Computed values

crystal  theory  remark  migration barrier on the upper terrace, by hopping [eV]  barrier to adatom hopping along the ascending step edge, on the lower terrace side [eV]  activation energy for hopping down over the step edge, starting at the upper edge [eV]  excess energy of the hop-down transition state over the terrace-hop transition state [eV]  push-out barrier for step descent, from the upper edge [eV]  Ehrlich–Schwoebel barrier for exchange (step-descent saddle energy minus terrace saddle energy) [eV]
single titanium adatom at an A-type step, with its square microfacet, on Cu(111)  PBEsol  the same calculation in r2SCAN+rVV10 missed its lab check on barriers; the adatom is metastable, as it's lower once it enters or rearranges the surface  0.006  0.237  0.953  0.947  0.287  0.280
individual Zr adatom at the Pd(111) B-step with triangular microfacets  RPBE  the same calculation in r2SCAN+rVV10 missed its lab check on barriers; the search for paths was incomplete; the adatom is metastable, as it's lower once it enters or rearranges the surface; a saddle lies slightly off the traced path; the slab's magnetism may be an artefact  0.069  0.291  1.212  1.142  0.065  -0.004
single aluminum adatom at an A-type step, with its square microfacet, on Re(0001)  r²SCAN+rVV10  this method missed its lab check on barriers  0.138  0.620  0.373  0.282  0.465  0.375
Pt monomer at a step with a close-packed edge row on Pt(100)  RPBE  the same calculation in r2SCAN+rVV10 missed its lab check on barriers  0.932  0.632  0.997  -0.010  0.920  -0.087
single nickel adatom at an A-type step, with its square microfacet, on Al(111)  PBEsol  the same calculation in r2SCAN+rVV10 missed its lab check on barriers; the adatom is metastable, as it's lower once it enters or rearranges the surface; it may sink or react before it hops  0.125  0.821  0.158  0.033  0.158  0.033
single rhodium adatom at an A-type step, with its square microfacet, on Os(0001)  r²SCAN+rVV10  this method missed its lab check on barriers  0.590  1.161  0.742  -0.059  1.244  0.442